{"compound": "orthorhombic gallium monoxide (GaO)", "space_group": "Imm2", "system": "uniaxial strain ε = +1% along [010]", "method": "DFT (LDA)", "elastic strain energy [meV per atom]": 0.409, "longitudinal stress in uniaxial tension (+) or compression (−) [GPa]": 0.877}
{"compound": "Ta2ZrVN4", "space_group": "P4mm", "method": "MACE-MPA-0 (machine-learned potential)", "remark": "not the ground state; without LO-TO splitting", "highest optical phonon frequency at Γ [cm^-1]": 537}
{"compound": "Na2GeMoN4", "space_group": "I-4", "system": "-0.8% uniaxial strain along [001]", "method": "M06", "calculated band gap Eg [eV]": 3.75}
{"compound": "trigonal Ba3S2Se", "space_group": "P-3m1", "method": "DFT-PBEsol", "lowest optical phonon frequency at Γ (imaginary shown as negative) [cm^-1]": 63.46, "orientationally averaged electronic relative permittivity εr,∞": 5.189, "n∞ (orientational average)": 2.278, "birefringence (ne − no)": -0.003}
{"compound": "triclinic AlHgSeTe3Tl", "space_group": "P1", "method": "TM", "ΔHf [eV/atom]": -0.24}
{"compound": "orthorhombic NbW2", "space_group": "Cmcm", "system": "ε_biax = +1.2% in the (100) plane", "method": "DFT-PBEsol", "remark": "without LO-TO splitting", "highest optical phonon frequency at Γ [cm^-1]": 251}
{"compound": "monoclinic Br3Pb", "space_group": "C2/m", "system": "shear strain of +2.25% between the [100] and [010] directions", "method": "r2SCAN+rVV10", "elastic strain energy [meV per atom]": 0.655, "τ_shear [GPa]": 0.281}
{"compound": "RbNaCdF6", "space_group": "P312", "method": "CHGNet 0.3.0 (machine-learned potential)", "atomic volume [Å3/atom]": 19.8}
{"compound": "tetragonal FePt4", "space_group": "I4/m", "method": "DFT-PBEsol", "ΔHf [eV/atom]": -0.12}
{"compound": "tetragonal HI2K", "space_group": "I4/mcm", "method": "EV93", "orientationally averaged electronic relative permittivity εr,∞": 3.323, "n∞ (orientational average)": 1.823, "birefringence (ne − no)": -0.290}
{"compound": "monoclinic HfPtS2Se2", "space_group": "Cm", "method": "rev-vdW-DF2", "average Hf-site bond length (6 nearest neighbors) [Å]": 2.611}
{"compound": "hexagonal beryllium oxide (BeO)", "space_group": "P6_3/m", "system": "pressure: 6 GPa", "method": "DD-r2SCANH", "calculated minimum direct energy gap [eV]": 10.52, "observed": "BeO (P63mc) at ambient pressure: band gap 10.4 eV"}